Computed values

Cd2Si2AsSb3 (C2)
functional: DFT-HSE06
CBM effective mass: 0.07 m_0

Li₃BiS₄ (lithium bismuth sulfide) (I4̄2m)
functional: DFT-PBEsol
remark: doubtful
CBM effective mass: 0.68 m_0